Calculations on ZnO (P63mc) with F on 6.25% of the O sites (2.6×10²¹ cm⁻³) (periodic array of neutral dopants, at the undoped r2SCAN lattice, no spin-orbit coupling) with LAK on r2SCAN geometries (remark: not checked against measurements) yield a Fermi level above the conduction band edge (undoped host with as many electrons in jellium) of 1.746 eV. Calculations on OH on N/Ti-terminated TiN(100) with optB88-vdW//rev-vdW-DF2 (remark: the same calculation in rev-vdW-DF2 missed its lab check) yield a formation energy (against H2O(g) and H2(g)) of -1.06 eV. With ωB97M-V//ωB97X-D3(BJ), we obtain for the gas-phase reaction FeF(CO)4⁻ → FeF(CO)3⁻ + CO (remark: not checked against measurements; the double hybrid and the other functionals disagree; spin-contaminated) a dissociation energy at 0 K of 0.54 eV. With r2SCAN+rVV10, we obtain for a free-standing (100) film of 4 cation layers cut from rock salt (Fm-3m) GaN (bare) (remark: not checked against measurements) a mean bond length in cation layer 1 (counted from the surface, mean of both faces) of 2.101 Å and a mean bond length in cation layer 2 (counted from the surface, mean of both faces) of 2.110 Å.